Calculations on tetragonal Br7Fr3Mn2 (space group I4/mmm) with HSE yield a theoretical min. direct gap of 4.56 eV and a theoretical E_gap with SO coupling of 4.27 eV. Calculations on rhombohedral F6K2RbSb (space group R3) with HSE yield a theoretical min. direct gap of 5.90 eV, a theoretical E_gap with SO coupling of 5.86 eV and a theoretical direct band gap with SOC of 5.86 eV.